DFT results

alpha-quartz SiO2, complex formed by substitutional zirconium on the silicon site and potassium in an interstitial position, charge 0, spin 1/2, about C1 symmetry, nucleus: K with 8 O at 2.43 to 3.04 Å, part of the defect, 3.22 Å from the atom with the most spin
functional: r2SCAN on HSE06 geometries
remark: this charge is never the stable one; the isotropic part lacks core polarization
isotropic ³⁹K hyperfine coupling a: 5.75 MHz
axial ³⁹K hyperfine coupling b (A∥ = a + 2b): 0.25 MHz